Task: estimate the r2SCAN+rVV10 result for a freestanding HfO2 membrane with (001) faces and 6 cation layers, derived from the monoclinic P21/c polymorph (2×1 cell, bare, doped with 2 In for Hf and 1 O vacancy per 53 Å² cell, dopants in the outermost cation layer) (remark: not checked against measurements).
Answer: average ECN of In 4.25, average In bond length 2.079 Å, mean QTAIM charge of In 1.89 e, minimum In–In separation 3.83 Å, shortest In–V_O distance 2.30 Å and bond-vector change averaged over bonds far from the dopants 0.01 Å

Task: estimate the HSE06 ΔSCF on r2SCAN+rVV10 geometries result for a C atom (in C5H16NSi, which has no bond to the surface; bonded to 3 H and Si; C-Si 1.86 Å) of reacted SiMe3(NMe2) (turned into C5H16NSi (with H from the slab, with no bond to the surface)) on GaAs(100)-(2×2), ending in As dimers with one H each (coverage 0.78 per nm²) (remark: not checked against measurements; other products may be lower).
Answer: C 1s binding energy shift vs. C bound to 3 H and Si in gas-phase DMATMS 1.21 eV